Calculated properties

At the r²SCAN+SOC level, La2CuSbS5 (Ima2, no. 46) shows a thermopower S (undoped, T = 900 K) of -478 μV K⁻¹. According to DFT-r2SCAN, Li4Be3(PO4)3Cl sodalite has an elastic modulus c11 of 123 GPa, an elastic modulus c12 of 48.1 GPa and an elastic modulus c44 of 54.8 GPa.